oxidation of the Si–Sn linkage in the SiGeSn model compound SiH3–SnH3 with AcOOH in H2O, 1 M etchant, +3 explicit H2O, multi-step oxidation; ωB97M-V/SMD//B3LYP-D4 (remark: this method missed its lab check; no saddle was found, so a constrained structure stands in for it); electronic energy of the Si–O bond-forming first transition state with respect to the separated reactants: 40.3 kJ/mol
SiF3-Si(GeH3)3/OH⁻ etch reaction (SiGe cluster model, Si-Si bond breaking, aqueous), 3 additional explicit water molecules, 1 M etchant, associative mechanism; ωB97M-V/SMD//B3LYP-D4 (remark: this method missed its lab check); electronic energy of TS1 (Si–O bond formation and 2 H transfers) relative to the separated reactants: -21.1 kJ/mol; relative electronic energy of the first intermediate (adduct, separated reactants = 0): -150.0 kJ/mol; electronic energy of TS2 (Si–O bond formation) relative to separated reactants: -117.9 kJ/mol; ΔE_elec of INT2 (adduct) vs. separated reactants: -125.8 kJ/mol; electronic energy of the third transition state relative to the separated reactants (Si-Si breaks): -100.6 kJ/mol; INT3 ΔE_el vs. isolated reactants (bond broken, new group bound to the centre): -124.7 kJ/mol
aqueous-phase scission of the silicon–oxygen bond in SiF3-OSiH3 (a molecular model for SiO2) by the OH⁻ ion, no further explicit solvent waters, etchant at 1 M, associative pathway; ωB97M-V/SMD//B3LYP-D4 (remark: this method missed its lab check; no saddle was found, so a constrained structure stands in for it; with so few waters the separated reactants lie too high, so the etchant seems too reactive); electronic energy of the Si–O bond-forming first transition state with respect to the separated reactants: -13.3 kJ/mol
the aqueous cleavage of the Si-N bond of Si(NH2)2(OH)-NH2 (a cluster model of silicon nitride) by H3PO4 with H3O⁺, 3 further explicit waters, etchant at 1 mol/L, its parts already together, associative path; ωB97M-V/SMD//B3LYP-D4 (remark: this method missed its lab check; no saddle was found, so a constrained structure stands in for it); electronic energy of the Si–O bond-forming first transition state with respect to the separated reactants: -91.1 kJ/mol
aqueous In(OH)2(H2O)-NHIn(OH)2(H2O) + HCl reaction (In–N cleavage, InN cluster model), pathway with the new ligand coordinating to the metal first, 3 additional explicit waters, preformed etchant complex at 1 mol/L; ωB97M-V/SMD//B3LYP-D4 (remark: this method missed its lab check; includes the metal's uptake of water; the metal may hold too few waters; forms with a further bridge, which can be much lower, were left out); electronic energy of the In–Cl bond-forming first transition state with respect to the separated reactants: -147.7 kJ/mol; electronic energy of TS2 (In-N bond cleavage and H transfer) relative to the separated reactants: -117.8 kJ/mol
aqueous cleavage of the Ge-Ge bond of GeH3-GeH3 (a cluster model of germanium) by NH2O⁻, adduct-free direct pathway, 1 M etchant, 3 added explicit waters; ωB97M-V/SMD//B3LYP-D4 (remark: this method missed its lab check; the vibrations don't confirm a saddle); electronic energy of the first transition state relative to the separated reactants (Ge-O forms and Ge-Ge breaks): 27.1 kJ/mol
the aqueous cleavage of the Si-H bond of SiH(SiH3)F-H (a cluster model of silicon) by OH⁻, 3 further explicit waters, etchant at 1 mol/L, associative path; ωB97M-V/SMD//B3LYP-D4 (remark: this method missed its lab check; no saddle was found, so a constrained structure stands in for it); E_elec rel. to isolated reactants (TS1, Si-O formation/H transfer): -21.0 kJ/mol; ΔE_elec of the Si–H bond-breaking transition state TS2 vs. separated reactants: -26.9 kJ/mol